DFT results

Calculations on an N atom (bonded to 2 C and Al; one of 3 alike) of intact adsorbed Al(NMe2)3 on Ir(111), with a quarter layer of O in fcc hollows (2×2) (coverage 0.98 per nm²) with r2SCAN on r2SCAN+rVV10 geometries yield a ground-state QTAIM charge of N of -1.45 e, a Bader charge of N with the core hole (hole charge included) of -1.31 e and a Bader electrons gained by the adsorbate upon core-hole creation (overestimates the charge transfer) of 0.66.
With r²SCAN, we obtain for an O atom (bonded to 2 In and 1 Ga; 3.05 Å from the defect) at an O vacancy holding two H (charge +2; as one H on metal and a hydroxyl; the missing O was bonded to 2 In and 2 Ga; nearest metals Ga at 1.9 Å, In at 2.2 Å, In at 2.3 Å, Ga at 3.3 Å and Ga at 3.5 Å) in a-In-Ga-O (cation ratio In:Ga = 2:1) (remark: such values missed their lab check; a learned potential made the glass) an electric quadrupole coupling constant C_Q of the O-17 nucleus of -4.30 MHz and an EFG asymmetry parameter η of 0.65.
With PBEsol on HSE06 geometries, we obtain for an interstitial Cl atom in diamond cubic elemental silicon (charge 0, spin 1/2, about C2 symmetry, nucleus: Si with 4 Si at 2.36 Å, 5.04 Å from the atom with the most spin, mean of 2 alike) (remark: the cell is far too small for this state; sensitive to the k-mesh) a ∫(ρ↑ − ρ↓) dV over the atom's Voronoi cell of 0.004 electrons.
Calculations on the reaction NH* → H* + N* on Al/Cu-terminated η2-CuAl(001) (axes b < c < a) with rev-vdW-DF2 (remark: not checked against measurements) yield a surface reaction energy ΔE, each adsorbate in its own cell of 0.52 eV.
With DD-PBE0 on HSE06 geometries, we obtain for substitutional Ir on the In site in bixbyite diindium trioxide (charge +3, spin 3/2, on the In site with 6 O at a mean 2.18 Å, about S6 symmetry, nucleus: Ir with 6 O at 1.93 Å, part of the defect and with the most spin) a ∫(ρ↑ − ρ↓) dV over the atom's Voronoi cell of 1.632 electrons.
Calculations on a Ga vacancy near the interface of HfO2 on GaN(0001) (6.1 Å into the GaN from interface 1, the Ga face, (0001), of GaN against HfO2, at a site bonded to 4 N) with HSE06 (remark: one site in one model) yield a net magnetic moment (spin only) in charge state -1 of 2 μB, a smallest N-N interatomic distance across the vacant site (charge state -1) of 3.44 Å and a highest Hirshfeld atomic spin density, on N, q = -1 of 0.75 μB.
With r2SCAN+rVV10//rev-vdW-DF2, we obtain for the reaction SiH3N(CH3)2* → SiH2N(CH3)2* + H* on Ni/Si-terminated NiSi(111) precovered with 1.9 (EtCp) per nm² (1.54 nm² cell) (remark: the same calculation in rev-vdW-DF2 missed its lab check on clean surfaces' barriers; the saddle has no imaginary mode on a rigid slab; the saddle is mainly another motion than the bond's breaking) a forward activation barrier from the adsorbed reactant of 0.10 eV.
With BEEF-vdW on rescaled rev-vdW-DF2 geometries, we obtain for Rh in place of one Nb atom in the top plane of the Nb(110) surface (remark: the same calculation in rev-vdW-DF2 missed its lab check on pure metals) an E_f(Rh_Nb) with respect to solid Rh and Nb of -1.25 eV and a segregation energy E_seg with respect to the same type of site at a depth of 4.6 Å (negative if this site is favoured) of 0.06 eV.